Q: What does HSE06 give for Cl on C's site next to interstitial F in 4H-SiC in P63mc (4H polytype, charge +1, spin 1/2, on the hexagonal site of C, about C1 symmetry, nucleus: Si with 4 C at 1.87 to 1.90 Å, 3.15 Å from the atom with the most spin) (remark: the isotropic part lacks core polarization)?
A: The isotropic ²⁹Si hyperfine coupling a is -23.9 MHz and the axial ²⁹Si hyperfine coupling b (A∥ = a + 2b) is -1.21 MHz.